DFT results

LaZr2Pd2 (I4/mmm) / DFT-PBEsol / enthalpy of formation: -0.46 eV per atom
Ga4Se4TeS (Imm2), 1 + 1 superlattice / SevenNet-0 (machine-learned potential) / enthalpy of formation: -0.57 eV per atom
hexagonal Rb₂AgCuTe₂ (No. 187) / DFT-PBEsol / enthalpy of formation: -0.54 eV per atom
HfZrGa$_{2}$Sn$_{4}$ (Cmme), periodic 2/2 multilayer / OFR2 (remark: doubtful: it includes the strain energy of another functional's geometry) / enthalpy of formation: -0.15 eV per atom
Sc$_{2}$IrCo (Fm$\bar{3}$m) / DFT-HSE06 / enthalpy of formation: -0.92 eV per atom
TiGeO$_{4}$ (I4$_{1}$/amd) / DFT-HSE06 / enthalpy of formation: -2.33 eV per atom
Ge$_{2}$STe (Pm) / rev-vdW-DF2 / enthalpy of formation: -0.16 eV per atom
CaRhSiN (P4/nmm) / DFT (LDA) / enthalpy of formation: -1.22 eV per atom
ScHfN$_{2}$ (P4/mmm) / PET-OMAD-S (machine-learned potential) / enthalpy of formation: -2.10 eV per atom
BaSrFeRuO$_{6}$ (R$\bar{3}$m), periodic 2/2 multilayer / DFT-PBEsol / enthalpy of formation: -1.99 eV per atom
Au2MnRhS4 (P2), 1 + 1 superlattice / DFT-r2SCAN (remark: doubtful: it includes the strain energy of another functional's geometry) / enthalpy of formation: -0.43 eV per atom
Rb$_{2}$CaMgSb$_{2}$ (P$\bar{4}$m2) / revTPSS / enthalpy of formation: -0.72 eV per atom
HfGa$_{2}$ (P6/mmm) / DFT (LDA) (remark: doubtful: it includes the strain energy of another functional's geometry) / enthalpy of formation: -0.36 eV per atom
Ta$_{6}$AgAu (P4/mmm), periodic 1/1 multilayer / DFT-r2SCAN / enthalpy of formation: 0.09 eV per atom
TaCo4Cu (F-43m) / DFT-r2SCAN / enthalpy of formation: -0.02 eV per atom
Nb$_{2}$V$_{2}$CrMoAl$_{2}$ (Pm), periodic 1/1 multilayer / DFT-PBEsol / enthalpy of formation: -0.11 eV per atom